Computed values

* vacancy-compensated Al-doped Pca2₁ HfO2, Al on 6.25% of cation sites and vacancies on 1.56% of O sites, Hf30Al2O63 SQS (one configuration), (001) film strained biaxially by -1%, collective polarization reversal, o-t-o path: DFT (PBEsol) (remark: not checked against measurements; the tetragonal structure is distorted) transition-state energy for polarization switching, relative to the initial polar state 65.0 meV per formula unit, end-point energy difference of the switching path (final minus initial) at fixed dopant arrangement 37.0 meV per formula unit, Ps along c (ΔP/2) 49.7 μC cm⁻²
* diamond cubic silicon, Mn interstitial defect, charge +1, spin 2, about C3v symmetry, nucleus: Si with 4 Si at 2.35 to 2.43 Å and 1 Mn at 2.78 Å, 2.78 Å from the atom with the most spin, mean of 3 alike: PBEsol on HSE06 geometries Voronoi atomic spin population ρ 0.012 electrons